Crystal & Case & Functional & Remark & Result \\
\hline
OH-covered a-InGaZnO4 with 6.9 OH nm⁻² & reaction O-GaMe2* + H2O → O-GaMe(OH)* + CH4 (co-reactant's ligand exchange; following O-H* + GaMe3 → O-GaMe2* + CH4; the grafted Ga is bonded to two O of the surface), 1.16 nm² slab cell & RPBE//r²SCAN+rVV10 & r2SCAN+rVV10 missed its lab check on barriers; a lower path may exist; one patch of a glass that a learned potential made; other bonds change too; the barrier may be largely the molecule's release from another site & activation barrier (from the adsorbed state) 1.32 eV; transition-state energy (relative to the separated reactants) 1.12 eV; reverse barrier (from the adsorbed products) 1.54 eV \\
dried a-SiO2 with strained, exposed Si atoms and 1.4 free OH groups per nm² & N atom (bonded to 2 C and Hf, and to Si of the surface; one of 2 alike) of intact adsorbed HfCp(NMe2)3, adsorbed at a surface density of 0.69 × 10¹⁴ per cm² & r²SCAN ΔSCF on r²SCAN+rVV10 geometries & not checked against measurements; one small patch, and a learned potential made the glass; the surface is metastable, as it has a lower form; partly dissociated, with a bond stretched by over 18% & core-level N 1s binding-energy shift (relative to N bonded to 2 C and Hf in gaseous HfCp(NMe2)3) 1.94 eV; initial-state part of the N 1s shift (relative to N bonded to 2 C and Hf in gaseous HfCp(NMe2)3) 2.54 eV; final-state (screening) part of the N 1s shift (relative to N bonded to 2 C and Hf in gaseous HfCp(NMe2)3) -0.60 eV \\
H2 on Si(111) whose top Si atoms each carry one H & molecular adsorption, coverage 0.87 nm⁻² & RPBE-D3//r²SCAN+rVV10 & not checked against measurements & adsorption energy (negative if bound) -0.05 eV \\
[ZnF2(OH)(H2O)]⁻ anion in water & tetrahedral geometry, singlet state & B3LYP-D4/C-PCM with no outer waters & - & highest harmonic wavenumber 3820 cm-1 \\